| Compound | Space group | Case | Theory | Result |
|---|---|---|---|---|
| Cd₃Se₂Te | P3m1 | P_{Se} center (site 2 of 2), 12.5% P | DFT-r2SCAN | lattice parameter along the a axis 4.391 Å; length of lattice vector c 10.95 Å; average bond length at the dopant site (4 nearest neighbors) 2.502 Å; relative change in volume per atom -1.356 % |
| Ga5N2PSb2 | Cm | - | SevenNet-l3i5 (machine-learned potential) | atomic volume 19.3 Å3/atom |
| Al2InGaO6 | R3 | - | SevenNet-l3i5+D3(BJ) (machine-learned potential) | bulk elastic modulus 200 GPa |
| (112̄0) AuIrSn₂Zr₂ surface | R3m | 11.3 Å film | DFT-PBEsol | WF 4.29 eV |